{"compound": "ThP2O7", "space_group": "P-1", "method": "DFT-r2SCAN", "elastic shear modulus [GPa]": 26, "Young's modulus of elasticity [GPa]": 60}
{"compound": "Ga2SeO6", "space_group": "P42/mnm", "method": "DFT-r2SCAN", "elastic shear modulus [GPa]": 113, "Young's modulus of elasticity [GPa]": 290}